Computed values

ωB97X-D3(BJ) run on gaseous BOF⁺, doublet, cation of: fluorooxoboron finished: Hirshfeld charge on the B atom = 0.82 e, Hirshfeld charge on the O atom = 0.11 e, Hirshfeld charge on the F atom = 0.07 e, Hirshfeld spin population on the B atom = 0.09, Hirshfeld spin population on the O atom = 0.88, Hirshfeld spin population on the F atom = 0.03
ωB97X-D3(BJ) run on gaseous BFCl⁻, singlet, anion of: chlorofluoroboron finished: Hirshfeld charge on the B atom = -0.32 e, Hirshfeld charge on the F atom = -0.23 e, Hirshfeld charge on the Cl atom = -0.45 e
ωB97X-D3(BJ) run on gaseous B(CH2SiMe3)Cl2⁻, doublet, anion of: dichloro(trimethylsilylmethyl)borane (remark: the ion is at best metastable) finished: Hirshfeld charge on the B atom = -0.12 e, Hirshfeld charge on the trimethylsilylmethyl ligand = -0.37 e, Hirshfeld charge on each Cl atom = -0.27 e, Hirshfeld spin population on the B atom = 0.65, Hirshfeld spin population on the trimethylsilylmethyl ligand = 0.13, Hirshfeld spin population on each Cl atom = 0.11
ωB97X-D3(BJ) run on gaseous BI, name: boron monoiodide finished: Hirshfeld charge on the B atom = -0.01 e, Hirshfeld charge on the I atom = 0.01 e
ωB97X-D3(BJ) run on gaseous BH2(PH3), name: dihydrido(phosphine)boron finished: Hirshfeld charge on the B atom = -0.14 e, Hirshfeld charge on each lone H on the central B = -0.07 e, Hirshfeld charge on the phosphine ligand = 0.28 e, Hirshfeld spin population on the B atom = 0.57, Hirshfeld spin population on each lone H on the central B = 0.04, Hirshfeld spin population on the phosphine ligand = 0.36
ωB97X-D3(BJ) run on gaseous BHI2, name: diiodoborane finished: Hirshfeld charge on the B atom = 0.06 e, Hirshfeld charge on the H atom = -0.04 e, Hirshfeld charge on each I atom = -0.01 e
ωB97X-D3(BJ) run on gaseous BMeEt, name: ethyl(methyl)boron finished: Hirshfeld charge on the B atom = 0.11 e, Hirshfeld charge on the methyl ligand = -0.05 e, Hirshfeld charge on the ethyl ligand = -0.06 e, Hirshfeld spin population on the B atom = 0.73, Hirshfeld spin population on the methyl ligand = 0.13, Hirshfeld spin population on the ethyl ligand = 0.14
ωB97X-D3(BJ) run on gaseous BMe(NMe2)⁻, singlet, anion of: (dimethylamido)(methyl)boron (remark: more diffuse functions might bind the anion more; the ion is at best metastable) finished: Hirshfeld charge on the B atom = -0.41 e, Hirshfeld charge on the methyl ligand = -0.28 e, Hirshfeld charge on the dimethylamido ligand = -0.31 e
ωB97X-D3(BJ) run on gaseous BMe2Et⁺, doublet, cation of: ethyldimethylborane finished: Hirshfeld charge on the B atom = 0.33 e, Hirshfeld charge on each methyl ligand = 0.12 e, Hirshfeld charge on the ethyl ligand = 0.43 e, Hirshfeld spin population on the B atom = 0.20, lowest Hirshfeld spin population on one methyl ligand = 0.06, highest Hirshfeld spin population on one methyl ligand = 0.11
ωB97X-D3(BJ) run on gaseous BO2, name: boron dioxide finished: Hirshfeld charge on the B atom = 0.41 e, Hirshfeld charge on each O atom = -0.20 e, Hirshfeld spin population on the B atom = -0.05, Hirshfeld spin population on each O atom = 0.53
ωB97X-D3(BJ) run on gaseous BF2(OH), name: difluoro(hydroxy)borane finished: Hirshfeld charge on the B atom = 0.39 e, least positive Hirshfeld charge on one F atom = -0.16 e, most positive Hirshfeld charge on one F atom = -0.15 e, Hirshfeld charge on the hydroxo ligand = -0.07 e
ωB97X-D3(BJ) run on gaseous BCl2(Me-amd)⁺, doublet, cation of: dichloro(N,N'-dimethylacetamidinato)borane finished: Hirshfeld charge on the B atom = 0.14 e, Hirshfeld charge on each Cl atom = -0.07 e, Hirshfeld charge on the N,N'-dimethylacetamidinato ligand = 1.00 e, Hirshfeld spin population on the B atom = 0.02, Hirshfeld spin population on each Cl atom = 0.02, Hirshfeld spin population on the N,N'-dimethylacetamidinato ligand = 0.95
ωB97X-D3(BJ) run on gaseous B(CH2Ph)Cl2⁻, doublet, anion of: (benzyl)dichloroborane finished: Hirshfeld charge on the B atom = -0.11 e, Hirshfeld charge on the benzyl ligand = -0.37 e, Hirshfeld charge on each Cl atom = -0.26 e, Hirshfeld spin population on the B atom = 0.65, Hirshfeld spin population on the benzyl ligand = 0.14, Hirshfeld spin population on each Cl atom = 0.11
ωB97X-D3(BJ) run on gaseous BBr2⁺, singlet, cation of: boron dibromide finished: Hirshfeld charge on the B atom = 0.32 e, Hirshfeld charge on each Br atom = 0.34 e
ωB97X-D3(BJ) run on gaseous B(SH)3⁺, doublet, cation of: tris(sulfanyl)borane finished: Hirshfeld charge on the B atom = 0.10 e, least positive Hirshfeld charge on one sulfanyl ligand = 0.21 e, most positive Hirshfeld charge on one sulfanyl ligand = 0.35 e, Hirshfeld spin population on the B atom = 0.02, lowest Hirshfeld spin population on one sulfanyl ligand = -0.01, highest Hirshfeld spin population on one sulfanyl ligand = 0.52
ωB97X-D3(BJ) run on gaseous BMe2(O2CH)⁺, doublet, cation of: (formato)dimethylborane finished: Hirshfeld charge on the B atom = 0.27 e, Hirshfeld charge on each methyl ligand = 0.25 e, Hirshfeld charge on the formato ligand = 0.24 e, Hirshfeld spin population on the B atom = 0.20, Hirshfeld spin population on each methyl ligand = 0.38, Hirshfeld spin population on the formato ligand = 0.04